formula; space group; case; theory; remark; result; measured
GeSi3C3Sn; R3m; -; PBEsol; -; lowest optical phonon at the zone centre (negative if imaginary) 61.40 cm⁻¹; -
Sn₂Ge₄Se₃Te₃; Cm; Sb substitutional on Te (site 2 of 2), doped with 11.1% antimony; PBEsol; -; calculated gap between filled and empty levels 0.000 eV; -
zinc-blende BP; F-43m; -; LDA; -; "lattice constant a 4.487 Å; density 3.072 g/cm³; mean distance to the nearest neighbour 1.943 Å; shortest distance between two atoms 1.943 Å"; a = 4.538 Å (zincblende, 298 K), density = 2.97 g/cm³ (sphalerite, theoretical (X-ray) density)
β-AlGaO₃; -; Zn substitutional on Al, doped with 25% zinc; HSEsol; doubtful: the k-mesh, or the interpolation on it, may be too coarse; calculated gap between filled and empty levels 0.000 eV; -